## Pb2K2Te2Se [C2/m]
r2SCAN+rVV10 results
electron density-of-states effective mass: 0.69 m_0
effective conduction band density of states (300 K): 1.5e+19 cm⁻³
energy separation between the two lowest conduction bands: 0.43 eV
mh: 0.41 m_0
hole density-of-states effective mass: 1.0 m_0
effective DOS Nv (T = 300 K): 2.6e+19 cm⁻³

## MoLa2Te3O12 [Pnma]
r²SCAN results
electron density-of-states effective mass: 6.1 m_0
effective conduction band density of states (300 K): 3.8e+20 cm⁻³
energy separation between the two lowest conduction bands: 0.00 eV
mh: 9.3 m_0
hole density-of-states effective mass: 11 m_0
effective DOS Nv (T = 300 K): 8.8e+20 cm⁻³

## MgNiCm2O6 [R-3]
r2SCAN+U results
electron density-of-states effective mass: 4.4 m_0
effective conduction band density of states (300 K): 2.3e+20 cm⁻³
E(next same-spin CB) − E(lowest CB): 0.45 eV
mh: 3.3 m_0
hole density-of-states effective mass: 9.3 m_0
effective DOS Nv (T = 300 K): 7.1e+20 cm⁻³

## CdCa2Cs3Br9 [P-3m1]
r2SCAN+rVV10 results
electron density-of-states effective mass: 0.51 m_0
effective conduction band density of states (300 K): 9.3e+18 cm⁻³
energy separation between the two lowest conduction bands: 1.45 eV
mh: 1.8 m_0
hole density-of-states effective mass: 6.8 m_0
effective DOS Nv (T = 300 K): 4.5e+20 cm⁻³

## Ni6LiO6F [I4/mmm]
r2SCAN+U results
electron density-of-states effective mass: 1.7 m_0
effective conduction band density of states (300 K): 5.4e+19 cm⁻³
E(next same-spin CB) − E(lowest CB): 0.01 eV
mh: 1.1 m_0
hole density-of-states effective mass: 2.2 m_0
effective DOS Nv (T = 300 K): 8.1e+19 cm⁻³

## SnFe2CsBr8 [P1]
r2SCAN+U+rVV10 results
electron density-of-states effective mass: 9.4 m_0
effective conduction band density of states (300 K): 7.3e+20 cm⁻³
E(next same-spin CB) − E(lowest CB): 0.04 eV
mh: 33 m_0
hole density-of-states effective mass: 12 m_0
effective DOS Nv (T = 300 K): 1.1e+21 cm⁻³

## YLa2Cs3O6 [C2/m]
r²SCAN results
electron density-of-states effective mass: 1.2 m_0
effective conduction band density of states (300 K): 3.2e+19 cm⁻³
energy separation between the two lowest conduction bands: 1.02 eV
mh: 3.3 m_0
hole density-of-states effective mass: 6.0 m_0
effective DOS Nv (T = 300 K): 3.7e+20 cm⁻³

## NpIn2O6 [P42/mnm]
r²SCAN results
electron density-of-states effective mass: 2.6 m_0
effective conduction band density of states (300 K): 1.1e+20 cm⁻³
E(next same-spin CB) − E(lowest CB): 0.03 eV
hole density-of-states effective mass: 33 m_0
effective DOS Nv (T = 300 K): 4.8e+21 cm⁻³
energy offset ΔE to the next same-spin valence band: 0.00 eV